DFT results

[r2SCAN meta-GGA] Zr2Fe3Ge (space group No. 194): B0 = 135 GPa